Computed values

Compound & Space group & System & Functional & me* [m0] \\
\hline
C14H18Br2N2Pd & P-1 & at 4 GPa & HSE06+D3(BJ) & 2.65 \\